Simulation summary

HSE06 ΔSCF on r2SCAN+rVV10 geometries run on bare Ge(100) in the p(2×2) buckled-dimer reconstruction, surface Ge atom (bonded to 3 Ge, and to C of the adsorbate; 0.5 Å below the adsorbate-free surface's top heavy atom; one of 2 alike) beside intact adsorbed thiophene, adsorption density 0.78 nm⁻² (remark: its lab check passed, but had no case like this; a 3p hole stands in for the 3d one) finished: core-level Ge 3d5/2 binding energy (from the vacuum level of the adsorbate-free surface, calibrated to one measured line) = 33.73 eV, core-level Ge 3d5/2 binding-energy shift (relative to the substrate's own line) = -0.09 eV
r2SCAN ΔSCF on r2SCAN+rVV10 geometries run on clean Si0.5Ge0.5(100)-p(2×2) with buckled dimers, surface Ge atom (bonded to 2 Ge and Si, and to O and Ru of the adsorbate; 2.7 Å below the adsorbate-free surface's top heavy atom) beside reacted RuO4 (split into ORu (on Ge and Si), 2 × O (on Ge and Si) and O (on Si)), adsorption density 0.82 nm⁻² (remark: its lab check passed, but had no case like this; one random arrangement of the alloy; a 3p hole stands in for the 3d one; other products may be lower) finished: core-level Ge 3d5/2 binding energy (from the vacuum level of the adsorbate-free surface, calibrated to one measured line) = 34.48 eV, core-level Ge 3d5/2 binding-energy shift (relative to the substrate's own line) = 0.57 eV, initial-state part of the Ge 3d5/2 shift (relative to the substrate's own line) = 0.57 eV, final-state (screening) part of the Ge 3d5/2 shift (relative to the substrate's own line) = 0.00 eV